Computed values

* amorphous InGaZnO4 of low density (5.53 g/cm³), O atom (bonded to 2 In, 1 Ga and 1 Zn; 2.38 Å from the defect) at an O vacancy (charge +2; the missing O was bonded to 2 In and 1 Ga; nearest metals In at 2.1 Å, In at 2.5 Å, Ga at 2.6 Å, Ga at 3.2 Å and Zn at 3.6 Å): HSE06 on r2SCAN geometries (remark: such values missed their lab check; a learned potential made the glass; includes a lasting rearrangement of the glass) quadrupole coupling C_Q of ¹⁷O -0.87 MHz